Simulation summary

When the reaction O-Al(acac)2* + H2O + H2O → O-Al(OH)(acac)* + Hacac + H2O (co-reactant's ligand exchange; following O-H* + Al(acac)3 → O-Al(acac)2* + Hacac; the grafted Al is bonded to one O of the surface) on α-cristobalite SiO2(101) with 4.9 single silanols per nm² (1.63 nm² cell) is calculated with r2SCAN+rVV10, the length of the new Al-O bond in the product is 1.74 Å.